the layered Ruddlesden-Popper perovskite Sr4Sn3O10 (P21/c symmetry, relaxed to zero stress, a ≤ b along the ideal RP parent axes) was studied in LDA (remark: not checked against measurements; the Ruddlesden-Popper cell can't hold tilts that may lower it), where its average inter-octahedral bond angle at the shared anions equals 157.1 deg and its largest deviation of α, β or γ from 90° equals 0.4 deg.